Calculated properties

Q: What does r²SCAN give for a (0001) slab of rhombohedral Hf2In4C5 (R-3m)?
A: The E_surf is 0.3 J/m².

Q: What does r²SCAN+rVV10 give for a (001) slab of calcium metaborate(I)?
A: The E_surf is 0.6 J/m².